Calculated properties

Q: What does DD-PBE0 on HSE06 geometries give for a Ga$_\text{Sn}$ center in rutile O$_2$Sn (charge +1, spin 1, about C2v symmetry, nucleus: Sn with 6 O at 2.06 to 2.07 Å, 4.68 Å from the atom with the most spin, mean of 2 alike) (remark: the isotropic part lacks core polarization)?
A: The isotropic ¹¹⁹Sn hyperfine coupling constant A$_{iso}$ is 6.42 MHz and the ¹¹⁹Sn dipolar hyperfine coupling T (A∥ = a$_{iso}$ + 2T) is 0.15 MHz.